HSE gives an isolated sheet of HfSnS4 a valence band maximum below the vacuum level of 7.17 eV. rSCAN predicts that hexagonal WVSb2 (space group P-6m2, #187) has a magnetization M of 0.27 Bohr magnetons per atom.